Computed values

one hafnium atom on an unsupported 1H-MoS<sub>2</sub> monolayer with two neighbouring columns of sulfur removed / r2SCAN+rVV10 (remark: this method missed its lab check) / energy at the penetration transition state, referenced to the free atom: -4.78 eV / energy change on moving one Hf atom from the bulk to the transition state for crossing the sheet: 1.90 eV / energy change from an adatom on the pristine sheet to the transition state for crossing the sheet: -1.99 eV